Simulation summary

Task: estimate the hybrid DFT (HSE06) result for K<sub>2</sub>Ge<sub>2</sub>O<sub>5</sub> in P2<sub>1</sub>/c, #14.
Answer: calculated smallest direct band-gap energy E<sub>g</sub>,dir 4.94 eV and calculated energy gap including spin-orbit interaction 4.94 eV

Q: What does DFT (r2SCAN) give for a (001) slab of Bi<sub>4</sub>Sc<sub>3</sub>InO<sub>16</sub> in P2, #3?
A: The surface energy σ is 1.5 J m-2.